Density, by material and method

B2O3-I (P3121). Calculations give 2.32 g/cm³ with DFT (PBE). In the lab it is 2.56 g/cm³ (B2O3-I (hexagonal)).

VF3 (R-3c). Calculations give 3.567 g/cm³ with DFT (PBEsol), 3.3 g/cm³ with DFT (PBE), 3.62 g/cm³ with HSE06+D3, 3.58 g/cm³ with DFT (r2SCAN) and 3.32 g/cm³ with hybrid DFT (HSE06). Experiment gives 3.363 g/cm³ (292 K) and 3.36 g/cm³ (293 K, pyknometry).

fingerite (Cu11V6O26). Calculations give 4.82 g/cm³ with DFT (r2SCAN), 4.78 g/cm³ with r²SCAN+U and 4.89 g/cm³ with r²SCAN+U+rVV10. Measurements give 4.776 g/cm³ (fingerite, from X-ray cell).

Yb2MnS4 thiospinel. Calculations give 5.38 g/cm³ with DFT (r2SCAN). Measurements give 5.36 g/cm³ (spinel).